Calculated properties

| Compound | Space group | System | Functional | Remark | Result |
|---|---|---|---|---|---|
| K₂AsTe₂ | Pnma, no. 62 | - | r2SCAN+rVV10 | - | average Bader volume per K atom 23.2 Å^3; average Bader volume per As atom 28.3 Å^3; average Bader volume per Te atom 53.6 Å^3 |
| Cu₂Au₃Al₂ | Immm, no. 71 | - | r2SCAN | - | Cu 3d partial density of states at the Fermi level per eV per Cu atom 0.054; Au 5d partial density of states at the Fermi level per eV per Au atom 0.065; Al 3p partial density of states at the Fermi level per eV per Al atom 0.26 |
| LiAg₂Bi₃S₆ | C2/m, no. 12 | - | r2SCAN | - | calculated spin-orbit-corrected direct band-gap energy 1.10 eV |
| Ti4PdIn | P4/mmm | - | r2SCAN | - | main component Vzz of the EFG tensor at Pd -10.5 ×10²¹ V/m²; Pd-site field-gradient asymmetry parameter 0.00; magnitude of CQ(Pd) 167 MHz; highest Pd NQR frequency 50.1 MHz; main component Vzz of the EFG tensor at In -4.00 ×10²¹ V/m²; In-site field-gradient asymmetry parameter 0.00 |
| C₂₆H₁₈Cl₆FeN₁₀S₂ | P-1, no. 2 | - | r2SCAN+rVV10 | - | atomic volume 11.7 Å^3/atom |
| SrFeRuGe₂ | I-4m2, no. 119 | Mössbauer hyperfine parameters of 99Ru | r2SCAN | - | ruthenium isomer shift referenced to metallic ruthenium -0.42 mm/s; Ru quadrupole interaction eQV_zz -0.06 mm/s; main component Vzz of the EFG tensor at Ru -0.81 ×10²¹ V/m²; Ru-site field-gradient asymmetry parameter 0.00 |
| AgZn₂InTe₄ | I-42m, no. 121 | - | r2SCAN+rVV10 | - | occupation n_5p per In atom 1.7; occupation n_5s per Te atom 1.8; occupied Te 5s band centre relative to the VBM -11.25 eV; occupation n_5p per Te atom 4.8; occupied Te 5p band centre relative to the VBM -2.60 eV |
| LaZnBiO | P4/nmm, no. 129 | - | r2SCAN | - | second-order elastic constant C11 139 GPa; second-order elastic constant C12 30.9 GPa; second-order elastic constant C13 37.8 GPa; second-order elastic constant C33 76.9 GPa; second-order elastic constant C44 4.6 GPa; second-order elastic constant C66 32.8 GPa |
| Bi₂OSe₂ | Cmc2₁, no. 36 | - | r2SCAN+rVV10 | - | K0 46 GPa |
| Ce₂Np₂N₇ | Fd-3m, no. 227 | - | r2SCAN | - | occupation n_5f per Np atom 3.8; occupied Np 5f band centre relative to the VBM -1.62 eV; occupation n_2p per N atom 3.6; occupied N 2p band centre relative to the VBM -2.33 eV |
| BaIrIn | C2/m, no. 12 | - | r2SCAN | metallic, and in good metals electrons carry most of the heat | bulk-to-shear modulus ratio 1.99; longitudinal acoustic velocity 2.91 km s⁻¹; sound velocity vT (shear mode) 1.60 km s⁻¹; average sound speed v_avg 1.78 km s⁻¹; Debye temp. 173 K; minimum lattice contribution to the thermal conductivity 0.36 W/(m K) |
| CsRb₂NpBr₆ | P2₁/c, no. 14 | - | r2SCAN+U | - | occupied Np 5f band centre relative to the VBM -0.31 eV; occupation n_4p per Br atom 5.6; occupied Br 4p band centre relative to the VBM -2.31 eV |
| NiReF6 | R-3 | - | r2SCAN+U | - | atomic volume 12.5 Å^3/atom |
| K₆OCl₄ | R-3c, no. 167 | - | r2SCAN+rVV10 | - | valence-band separation Ev1 − Ev2 0.00 eV |
| Y₂Br₂F | C2/m, no. 12 | - | r2SCAN+rVV10 | - | energy above the convex hull 35 meV/atom; cohesion energy 4.86 eV atom⁻¹; theoretical density 4.55 g cm⁻³ |
| YNbPt2Sn2 | Pmn21 | - | r2SCAN | - | K0 131 GPa |
| RbLiCeBr₆ | P-31c, no. 163 | - | r2SCAN+rVV10 shifted to the HSE06 gap | - | n(E ⊥ c) at 589 nm 1.98; nc(589 nm) 1.92 |
| SrHg | Pm-3m, no. 221 | - | r2SCAN | - | unscreened free-electron (Drude) plasma energy 5.43 eV; lowest-energy plasmon 3.99 eV; width of the transparent region above the plasmon frequency 0.00 eV; localized surface plasmon resonance quality factor −ε1/ε2 at 633 nm 1.3; solar absorptance of an opaque sample 28 %; luminous transmittance of a 10 nm thick film 48 % |
| Ca₃In₃SnBi₂ | P-62m, no. 189 | - | r2SCAN+rVV10 | - | lightness in the CIE L*a*b* color space 77; CIE a* -3; b* coordinate in CIELAB colour space -7; metric chroma C*ab 7 |
| CsSb₂F₇ | C2/c, no. 15 | - | r2SCAN | - | conduction-band density-of-states effective mass 1.8 mₑ; effective conduction band density of states (300 K) 6.3e+19 cm^-3; energy difference between the first and second conduction bands 0.68 eV; hole effective mass 3.3 mₑ; DOS effective mass m*_DOS (holes) 3.0 mₑ; effective density of states in the valence band at 300 K 1.3e+20 cm^-3 |
| Ca5(HAsO4)2(AsO4)2·4H2O | C2/c | - | HSE06 | - | calculated smallest direct gap 6.05 eV; calculated energy gap including spin-orbit interaction 6.03 eV |
| ZrNiRuIn | F-43m | - | r2SCAN | - | Zr 4d partial density of states at the Fermi level per eV per Zr atom 0.51; Ni 3d partial density of states at the Fermi level per eV per Ni atom 0.76; Ru 4d partial density of states at the Fermi level per eV per Ru atom 0.63; In 5s partial density of states at the Fermi level per eV per In atom 0.019; In 5p partial density of states at the Fermi level per eV per In atom 0.30 |
| C₁₄H₈CuF₄O₅ | P-1, no. 2 | - | r2SCAN+rVV10 shifted to the HSE06 gap | - | energy at which direct absorption first reaches 1 per micrometre 3.71 eV; calculated absorption onset relative to the band gap 0.16 eV; energy at which direct absorption first reaches 10 per micrometre 4.26 eV; 589 nm absorption coefficient due to k-conserving transitions 0.00 per μm; theoretical maximum power conversion efficiency of a 0.5 μm thick solar cell from direct absorption 0.3 % |
| LaHfRh₂ | Cmcm, no. 63 | - | r2SCAN | - | spectral width of the hyperbolic regime 0.00 eV; mean interband ε″ (800–2500 nm) 36 |
| Sr3Ga2Si3 | Cmcm | - | r2SCAN | - | E_form -0.46 eV atom⁻¹ |
| Ca₃Au₂Zn₉ | Immm, no. 71 | - | r2SCAN | - | intensity reflection coefficient at 450 nm 64 %; intensity reflection coefficient at 550 nm 67 %; intensity reflection coefficient at 633 nm 70 %; intensity reflection coefficient at 650 nm 71 % |
| Fr3NbTeS3 | R3m | - | r2SCAN+rVV10 | - | in-plane (ab) electron effective mass 1.5 mₑ; electron mass parallel to the c-axis 0.93 mₑ |
| SrYNiO₄ | I4mm, no. 107 | - | r2SCAN+U | - | K0 154 GPa |
| zircon-type terbium orthoarsenate | - | - | r2SCAN shifted to the HSE06 gap | 4f levels left out | energy at which direct absorption first reaches 1 per micrometre 6.41 eV; calculated absorption onset relative to the band gap 0.33 eV; energy at which direct absorption first reaches 10 per micrometre 7.23 eV; 589 nm absorption coefficient due to k-conserving transitions 0.00 per μm; theoretical maximum power conversion efficiency of a 0.5 μm thick solar cell from direct absorption 0.0 % |
| Sc2Pt2Ga3Si | Cm | - | r2SCAN | - | second-order elastic constant C44 93.3 GPa; second-order elastic constant C55 79.6 GPa; second-order elastic constant C66 57.1 GPa; second-order elastic constant C15 3.1 GPa; second-order elastic constant C25 1.5 GPa; second-order elastic constant C35 6.1 GPa |
| AgInCl5 | C2/c | - | r2SCAN+rVV10 | - | m*e (∥ layers) 16 mₑ; conduction-band density-of-states effective mass 8.5 mₑ; effective conduction band density of states (300 K) 6.2e+20 cm^-3; E(next same-spin CB) − E(lowest CB) 2.81 eV; hole effective mass 12 mₑ; mh* (∥ layers) 22 mₑ |
| In₄SnBi₄ | I4/m, no. 87 | - | r2SCAN+rVV10 | - | unscreened free-electron (Drude) plasma energy 6.25 eV; lowest principal unscreened plasma frequency 6.14 eV; lowest-energy plasmon 12.73 eV; localized surface plasmon resonance quality factor −ε1/ε2 at 633 nm 1.1; solar absorptance of an opaque sample 19 %; luminous transmittance of a 10 nm thick film 13 % |